DFT results

LDA (VWN) gives LiFeP (space group P4/nmm) (uniaxial strain ∥ [001]: +3%) a density of states within about 0.2 eV of the Fermi level of 0.511 states/eV per atom.
r2SCAN gives Pt3PdGe2Si2 (space group Pm) (uniaxial strain ∥ [001]: +0.8%) a density of states within about 0.2 eV of the Fermi level of 0.240 states/eV per atom, an energy relative to the unstrained cell of 0.463 meV/atom and a uniaxial stress, positive in tension of 1.301 GPa.
RPBE predicts that Cu2ZnSiO4 (space group P-3m1) (remark: doubtful: the run may have ended in a false, metastable or unconverged electronic or spin state) has a density of states within about 0.2 eV of the Fermi level of 0.386 states/eV per atom and a largest spin moment on one atom of 0.000 μB.
PBEsol predicts that TaPbS2 (space group P63/mmc) (remark: doubtful) has a density of states within about 0.2 eV of the Fermi level of 0.342 states/eV per atom.